BaZnF4 (010) with a GdSb (100) overlayer by r²SCAN+rVV10 => shortest distance across 2.35 Å, interface dipole 1.66 eV
Ba3MgNb2O9 (0001) with a BaAg5 (0001) overlayer by r²SCAN+rVV10 => shortest distance across 2.60 Å, interface dipole 1.71 eV
cubic La2O3 (110) with a MoSi2 (001) overlayer by r²SCAN+rVV10 => shortest distance across 1.64 Å, interface dipole 2.56 eV
CaAgAs (10-10) with an IrO2 (101) overlayer by r²SCAN+rVV10 => shortest distance across 1.98 Å, interface dipole 1.64 eV